r²SCAN predicts that a tetragonal platinous sulfide(121) slab [No. 84] has an IP of 5.61 eV.
r²SCAN predicts that tetragonal Zr4Si7 [No. 115] has a cell volume per atom of 16.9 Å^3/atom.
r²SCAN+rVV10 gives rhombohedral Ge3Te4 [No. 166] a ΔHf of -0.03 eV/atom.
r²SCAN+U predicts that monoclinic Cu2TaNb3O11 [No. 15] has a cell volume per atom of 12.3 Å^3/atom.